{"compound": "Te2O3F2", "space_group": "P-1", "system": "+1% biaxial strain in the (001) plane", "method": "rVV10", "remark": "without LO-TO splitting", "ω_max(Γ) [cm-1]": 663}
{"compound": "Ni3SnN", "space_group": "Pm-3m", "method": "DFT-r2SCAN", "a-axis lattice constant [Å]": 3.867, "ρ [g/cm^3]": 8.866, "average nearest-neighbor distance [Å]": 2.094, "minimum first-shell distance around N [Å]": 1.934, "distance from N to its farthest first-shell neighbor [Å]": 1.934}
{"compound": "tetragonal TiPtAuCu", "space_group": "I4̄m2", "method": "SG4", "bulk resistivity × MFP, basal plane [10⁻¹⁶ Ω m²]": 36.58, "bulk resistivity × MFP, c direction [10⁻¹⁶ Ω m²]": 36.59}
{"compound": "FeNiCo2Ge8", "space_group": "Immm", "method": "DFT-PBEsol", "electronic density of states near the Fermi level (within about 0.4 eV) [states/eV per atom]": 0.491, "Hill shear modulus [GPa]": 48.96, "Young's modulus E in the Hill approximation [GPa]": 129.1, "maximum phonon frequency at Γ (simulation cell) [cm-1]": 357.2, "isotropic Poisson ratio (VRH)": 0.319, "polycrystalline P-wave velocity [km/s]": 5.185}
{"compound": "tetragonal Ga₄AlAs₅", "space_group": "I4̄", "method": "DSH+SOC", "theoretical band-gap energy [eV]": 1.77, "experiment": "Al0.2Ga0.8As (alloy, F-43m): band gap 1.76 eV (film, low temperature, -400 mV bias, photocurrent onset)"}
{"compound": "tetragonal Ti₂Ge", "space_group": "P4/nmm", "method": "r2SCAN+SOC", "heat of formation [eV atom⁻¹]": -0.65}
{"compound": "InPS2Se2", "space_group": "P1", "method": "DFT-r2SCAN", "remark": "without LO-TO splitting", "ω_max(Γ) [cm-1]": 528}
{"compound": "SrMg2Pb2", "space_group": "I4/mmm", "method": "PET-MAD-S 1.6 (machine-learned potential)", "heat of formation [eV atom⁻¹]": -0.29}
{"compound": "Ba3Sr5Si16", "space_group": "Pm", "method": "r2SCAN+D3(BJ)", "remark": "doubtful: it includes the strain energy of another functional's geometry", "heat of formation [eV atom⁻¹]": -0.39}
{"compound": "cubic YPt₄In", "space_group": "F4̄3m", "method": "DFT-PBEsol", "volume [Å^3/atom]": 17.9}
{"compound": "tetragonal TaNi", "space_group": "P4/nmm", "system": "biaxially strained by -0.75% in the (001) plane", "method": "mBEEF", "theoretical band-gap energy [eV]": 0.00}
{"compound": "orthorhombic Rb₃TaSe₂Po₂", "space_group": "Fmm2", "method": "r2SCAN+D3(BJ)-ATM", "average electron effective mass [m₀]": 0.95}
{"compound": "monoclinic Sn₄ZnPbS₂Te₄", "space_group": "Cm", "method": "PET-OMat-S (machine-learned potential)", "bulk modulus B_0 [GPa]": 18}
{"compound": "Pd3AuZn4", "space_group": "P4/mmm", "method": "DFT-PBEsol", "remark": "without LO-TO splitting", "ω_max(Γ) [cm-1]": 211}
{"compound": "tetragonal NbNi₂Cu", "space_group": "P4/mmm", "method": "RPA@r2SCAN", "heat of formation [eV atom⁻¹]": 0.05}
{"compound": "monoclinic V₄Se₄BrCl₃", "space_group": "Cm", "method": "HSE06+D3(BJ)", "volume [Å^3/atom]": 20.7}